First-principles data

Within r2SCAN+rVV10, WMo3Se8 [P-6m2, No. 187] is found to have an electron mass m* in the basal (ab) plane of 0.64 m₀ and a conduction-band effective mass along c of 0.91 m₀.
Within r2SCAN+rVV10, SrGeS2 [C2/m, No. 12] is found to have an effective electron mass in the b direction of 0.087 m₀, an electron m* at 19° relative to [101] of 0.42 m₀ and an electron m* at 14° relative to [10−1] of 1.9 m₀.